Simulation summary

| crystal | symmetry | method | remark | heat of formation [eV/atom] | experimental value |
|---|---|---|---|---|---|
| YAu4Ga | Cmmm | PET-OMat-S (machine-learned potential) | - | -0.5 | - |
| tetragonal CoPtSi | P4/nmm, #129 | PBEsol | - | -0.6 | - |
| tetragonal La₃Pt₂O₇ | I4/mmm, #139 | HSE06 | doubtful: it includes the strain energy of another functional's geometry | -2.0 | - |
| trigonal In₃Ga₃N₂As₄ | P3m1, #156 | PBEsol | - | -0.1 | - |
| rhombohedral distrontium nitride (Sr₂N) | R-3m, #166 | rev-vdW-DF2 | - | -0.7 | - |
| tetragonal Sc₂Ag₂Cu₂MgIn | P-4m2, #115 | PBEsol | - | -0.3 | - |
| rock-salt YN | Fm-3m | LDA | - | -2.3 | formation enthalpy -301 kJ/mol (298 K) |
| orthorhombic Hf₂RuPt | Pmmm, #47 | OFR2 | doubtful: it includes the strain energy of another functional's geometry | -0.8 | - |
| monoclinic KLu₂NbO₆ | P2₁/c, #14 | WC | doubtful: it includes the strain energy of another functional's geometry | -3.1 | - |
| monoclinic IrPt₂Al₄ | C2/m, #12 | SOGGA | doubtful: it includes the strain energy of another functional's geometry | -0.6 | - |
| V2Cu3Pd3 | Fmmm | r2SCAN | - | -0.1 | - |
| tetragonal PdCuAsO | P4/nmm, #129 | MS-B86bl | doubtful: it includes the strain energy of another functional's geometry | -0.3 | - |
| rhombohedral CuInSTe | R3m, #160 | rSCAN | - | -0.4 | - |
| monoclinic Ni₂Cu₄SnSb₇ | Pm, #6 | MACE-MPA-0 (machine-learned potential) | - | 0.0 | - |
| Sr3In2O5Se | P4/mmm | PBEsol | - | -2.1 | - |
| tetragonal CaCo₂Sn₇ | I4/mmm, #139 | PBEsol | - | -0.2 | - |